Formula  System  Method  Remark  Result
amorphous InGaZnO₄ generated with a cooling rate of 3 K/ps  Ga atom (bonded to 5 O at 1.85 to 2.22 Å), defect-free quenched configuration #2  HSE06 on r2SCAN geometries  such values missed their lab check; a learned potential made the glass  gallium-71 quadrupolar coupling C_Q -18.3 MHz
amorphous In-Ga-Zn oxide (In:Ga:Zn = 2:1:1)  Ga atom (bonded to 5 O at 1.86 to 2.03 Å), defect-free, quenched sample 4  HSE06 on r2SCAN geometries  such values missed their lab check; a learned potential made the glass  gallium-71 quadrupolar coupling C_Q -6.7 MHz
amorphous indium gallium zinc oxide with an atomic ratio of In:Ga:Zn = 1:4:1  Ga atom (bonded to 4 O; 2.42 Å from the defect) (the lower in coupling of 2 such) at interstitial H (charge -1; as a hydroxyl; nearest metals Ga at 2.4 Å, Ga at 2.4 Å, Ga at 2.4 Å, Ga at 2.5 Å and Ga at 2.8 Å)  LAK on r2SCAN geometries  such values missed their lab check; a learned potential made the glass; it may ionize in a larger cell; metals trap two of the electrons, and in HSE06 such forms are almost never as stable as charge +1  gallium-71 quadrupolar coupling C_Q -18.3 MHz
Ga₂O₃ (amorphous)  Ga atom (bonded to 4 O; 3.50 Å from the defect) at an O vacancy (charge +2; the missing O was bonded to 3 Ga; nearest metals Ga at 2.3 Å, Ga at 2.4 Å, Ga at 2.7 Å, Ga at 3.0 Å and Ga at 3.3 Å)  LAK on r2SCAN geometries  such values missed their lab check; a learned potential made the glass  gallium-71 quadrupolar coupling C_Q 31.9 MHz
amorphous indium gallium zinc oxide with an atomic ratio of In:Ga:Zn = 1:3:2  Ga atom (bonded to 4 O at 1.82 to 1.85 Å), defect-free quenched configuration #2  r2SCAN  such values missed their lab check; a learned potential made the glass  gallium-71 quadrupolar coupling C_Q -12.2 MHz; asymmetry parameter of the nuclear quadrupole interaction 0.36
amorphous indium gallium zinc oxide with an atomic ratio of In:Ga:Zn = 2:3:1  Ga atom (bonded to 4 O at 1.84 to 1.86 Å), defect-free quenched configuration #1  r2SCAN with semicore states  such values missed their lab check; a learned potential made the glass  gallium-71 quadrupolar coupling C_Q -7.8 MHz
amorphous indium gallium zinc oxide with an atomic ratio of In:Ga:Zn = 2:2:1  Ga atom (bonded to 5 O at 1.87 to 2.08 Å), defect-free quenched configuration #1  HSE06 on r2SCAN geometries  such values missed their lab check; a learned potential made the glass  gallium-71 quadrupolar coupling C_Q 12.5 MHz
amorphous indium gallium zinc oxide with an atomic ratio of In:Ga:Zn = 2:1:2  Ga atom (bonded to 4 O; to 5 O without the defect; 3.83 Å from the defect) at interstitial H (charge -1; as a hydroxyl; nearest metals Zn at 2.3 Å, In at 2.5 Å, Zn at 2.5 Å, In at 2.6 Å and Ga at 2.7 Å)  LAK on r2SCAN geometries  such values missed their lab check; a learned potential made the glass; it may ionize in a larger cell; metals trap two of the electrons, and in HSE06 such forms are almost never as stable as charge +1; includes a lasting rearrangement of the glass  gallium-71 quadrupolar coupling C_Q 18.7 MHz
a-GaZnO (Ga:Zn = 5:1)  Ga atom (bonded to 5 O; 3.93 Å from the defect) at an O vacancy (charge +2; the missing O was bonded to 3 Ga and 1 Zn; nearest metals Ga at 1.9 Å, Zn at 2.4 Å, Ga at 2.4 Å, Ga at 2.5 Å and Ga at 3.2 Å)  HSE06 on r2SCAN geometries  such values missed their lab check; a learned potential made the glass  gallium-71 quadrupolar coupling C_Q -28.1 MHz
amorphous indium gallium zinc oxide with an atomic ratio of In:Ga:Zn = 1:2:1  Ga atom (bonded to 4 O at 1.81 to 1.88 Å), defect-free quenched configuration #4  LAK on r2SCAN geometries  such values missed their lab check; a learned potential made the glass  gallium-71 quadrupolar coupling C_Q 12.2 MHz
a-GaZnO (Ga:Zn = 1:1)  Ga atom (bonded to 4 O; 3.00 Å from the defect) at interstitial H (charge -1; as H on metal; nearest metals Zn at 1.6 Å, Zn at 1.9 Å, Ga at 2.2 Å, Ga at 3.0 Å and Ga at 3.1 Å)  HSE06 on r2SCAN geometries  such values missed their lab check; a learned potential made the glass; usually not the lowest form at this charge; the sign means little, as η is near 1  gallium-71 quadrupolar coupling C_Q 13.7 MHz
a-InGaO (In:Ga = 2:1)  Ga atom (bonded to 4 O; 3.29 Å from the defect) at interstitial H (charge -1; as H on metal; nearest metals Ga at 1.8 Å, In at 1.8 Å, In at 2.9 Å, Ga at 3.0 Å and Ga at 3.3 Å)  LAK on r2SCAN geometries  such values missed their lab check; a learned potential made the glass; usually not the lowest form at this charge  gallium-71 quadrupolar coupling C_Q 22.4 MHz
a-InGaO (In:Ga = 1:5)  Ga atom (bonded to 4 O; 1.62 Å from the defect) at an O vacancy holding one H (charge -1; as H on metal; the missing O was bonded to 3 Ga; nearest metals Ga at 1.6 Å, In at 1.8 Å, Ga at 2.1 Å, Ga at 3.1 Å and Ga at 3.4 Å)  r2SCAN  such values missed their lab check; a learned potential made the glass; metals trap two of the electrons, and in HSE06 such forms are almost never as stable as charge +1  gallium-71 quadrupolar coupling C_Q -21.2 MHz; asymmetry parameter of the nuclear quadrupole interaction 0.56
a-GaZnO (Ga:Zn = 2:1)  Ga atom (bonded to 5 O at 1.86 to 2.20 Å), defect-free quenched configuration #1  r2SCAN with semicore states  such values missed their lab check; a learned potential made the glass  gallium-71 quadrupolar coupling C_Q -25.4 MHz
amorphous In-Ga oxide (In:Ga = 1:2)  Ga atom (bonded to 4 O; 3.41 Å from the defect) at an O vacancy holding one H (charge -1; as H on metal; the missing O was bonded to 2 In and 2 Ga; nearest metals Ga at 1.9 Å, Ga at 2.4 Å, In at 2.5 Å, In at 2.6 Å and In at 2.7 Å)  r2SCAN  such values missed their lab check; a learned potential made the glass; metals trap two of the electrons, and in HSE06 such forms are almost never as stable as charge +1  gallium-71 quadrupolar coupling C_Q -11.4 MHz; asymmetry parameter of the nuclear quadrupole interaction 0.47
amorphous indium gallium zinc oxide with an atomic ratio of In:Ga:Zn = 5:1:6  Ga atom (bonded to 4 O at 1.81 to 1.87 Å), defect-free quenched configuration #1  r2SCAN with semicore states  such values missed their lab check; a learned potential made the glass; the sign means little, as η is near 1  gallium-71 quadrupolar coupling C_Q -13.6 MHz